Simulation summary

[HSE06 (partly with r2SCAN force constants) + T-matrix and Boltzmann transport] 3C-SiC, interstitial P atom (P_i), q = +5, no scattering by free electrons or holes (remark: the same calculation in r2SCAN missed its lab check on dopants that give free carriers; the defect's scattering is probably a little low; may not be converged in the phonon mesh): lattice thermal conductivity at 300 K (1e17 defects/cm³) = 540 W/(m K), lattice thermal conductivity at 300 K (1e18 defects/cm³) = 528 W/(m K), lattice thermal conductivity at 300 K (1e19 defects/cm³) = 452 W/(m K), lattice thermal conductivity at 300 K (1e20 defects/cm³) = 269 W/(m K)